DFT results

## clean TiN(100), reaction C2H2N3* + H2 → triazole + H* at a full inhibitor layer of 1,2,4-triazole (bound by triazole → C2H2N3* + ½ H2; 5.6 per nm²), 1.78 nm² cell
r²SCAN+rVV10 results
remark: this method missed its lab check on layers' densities and losses; a higher saddle may lie on the way; the top comes before the co-reactant splits
activation barrier (from the adsorbed state): 1.15 eV
transition-state energy (relative to the separated reactants): 1.09 eV